Computed values

## Ag2PbS3 in Cc
PET-OMat-S (machine-learned potential) results
B_0: 47 GPa